Computed values

When Ba2LaTaO6 in C2/m, No. 12 (uniaxial strain ∥ [100]: -1%) is calculated with r2SCAN meta-GGA, the distance from La to its farthest first-shell neighbor is 2.387 angstrom and the mean transverse normal strain is 0.292 %.

When La2FeRhGe4 in Amm2, No. 38 (-0.75% isotropic strain within the (010) plane) is calculated with r2SCAN meta-GGA, the distance from La to its farthest first-shell neighbor is 3.706 angstrom and the lattice strain perpendicular to the (010) planes is 0.599 %.